Computed values

Formula & Symmetry & System & Functional & Remark & Result \\
\hline
WC & P-6m2 & WC-type structure, in compression along [10-10], other stresses relaxed & r2SCAN & - & ΔV/V0 at a compressive strain of 0.8% -0.5 %; ΔV/V0 at a compressive strain of 2% -1.1 %; ΔV/V0 at a compressive strain of 4% -2.2 %; ΔV/V0 at a compressive strain of 6% -3.3 %; ΔV/V0 at a compressive strain of 8% -4.3 %; ΔV/V0 at a compressive strain of 10% -5.3 % \\
NiGe & Pnma & MnP-type structure, axes b < a < c, in shear on (010) along [001], other stresses relaxed & r2SCAN & - & relative volume change at 1.4% shear strain 0.0 %; relative volume change at 3.5% shear strain 0.1 %; relative volume change at 7% shear strain 0.5 %; relative volume change at 8.8% shear strain 0.7 %; relative volume change at 9.2% shear strain 0.8 %; relative volume change at 9.6% shear strain 1.0 % \\
Cu & Fm-3m & ordered substitutional alloy with Ga occupying 1/16 of the Cu sites, neutral Cu15Ga cell of symmetry Im-3m, in tension along [110], other stresses relaxed & r2SCAN & - & volume change at 1% tensile strain 0.3 %; volume change at 2.5% tensile strain 0.7 %; volume change at 5% tensile strain 1.2 %; volume change at 6.2% tensile strain 1.3 %; volume change at 6.9% tensile strain 1.4 %; volume change at 7.5% tensile strain 1.4 % \\
Hf & P6_3/mmc & in tension along [2-1-10], other stresses relaxed & r2SCAN & - & volume change at 1% tensile strain 0.5 %; volume change at 2.5% tensile strain 1.1 %; volume change at 5% tensile strain 2.0 %; volume change at 6.2% tensile strain 2.2 %; volume change at 6.9% tensile strain 2.3 %; volume change at 7.5% tensile strain 2.2 % \\
In2O3 & Ia-3 & bixbyite-type structure, in shear on (011) along [1-11], other stresses relaxed & r2SCAN & - & relative volume change at 21% shear strain -0.5 %; relative volume change at 24.5% shear strain -0.3 %; relative volume change at 28% shear strain 0.5 % \\
InAs & F-43m & in shear on (111) along [11-2], other stresses relaxed & r2SCAN & - & relative volume change at 1.4% shear strain 0.0 %; relative volume change at 3.5% shear strain 0.0 %; relative volume change at 7% shear strain -0.1 %; relative volume change at 10.5% shear strain -0.3 %; relative volume change at 14% shear strain -0.6 %; relative volume change at 17.5% shear strain -0.9 % \\
TiN & Fm-3m & ordered alloy with Cu on 1 of 8 Ti sites, neutral Ti7CuN8 cell of symmetry R3m, in tension along [100], other stresses relaxed & r2SCAN & the cell distorts with no load, and only one orientation of that was followed & volume change at 9.4% tensile strain 5.3 %; volume change at 10% tensile strain 5.6 % \\
V2AlC & P63/mmc & MAX-phase structure, in tension along [2-1-10], other stresses relaxed & r2SCAN & run without spin, though a magnetic state lies lower at the highest stress & volume change at 15% tensile strain 7.8 %; volume change at 17.5% tensile strain 9.2 % \\
Al3V & I4/mmm & D022 structure, in tension along [110], other stresses relaxed & r2SCAN & - & volume change at 15% tensile strain 11.0 %; volume change at 17.5% tensile strain 12.5 %; volume change at 20% tensile strain 13.8 %; volume change at 22.5% tensile strain 14.6 % \\
Ti2AlN & P63/mmc & MAX-phase structure, in shear on (10-10) along [-12-10], other stresses relaxed & r2SCAN & - & relative volume change at 21% shear strain 1.2 %; relative volume change at 24.5% shear strain 1.2 %; relative volume change at 26.2% shear strain 1.2 %; relative volume change at 28% shear strain 0.9 % \\